{"compound": "zircon-type ScPO4", "space_group": "I41/amd", "method": "r2SCAN+rVV10", "lowest optical vibration [cm⁻¹]": 118, "highest vibration at Γ, with the longitudinal shift [cm⁻¹]": 1208}
{"compound": "KTe2Tl", "space_group": "#140", "method": "r2SCAN+rVV10", "lowest optical vibration [cm⁻¹]": 32, "highest vibration at Γ, with the longitudinal shift [cm⁻¹]": 153}